Computed values

When NbSbAs2O8 (Pc) (no spin) is calculated with r2SCAN+rVV10, the density is 5.33 g/cm³ and the cohesive energy is 4.99 eV/atom.
We ran r2SCAN+rVV10, for the best-conducting or the mean polarisation on Pt2SnBi3 (P21) (remark: above a zero of ε1 at 0.86 eV that is too damped to count) and found that its energy of the lowest plasmon for the best-conducting or the mean polarisation is 14.41 eV.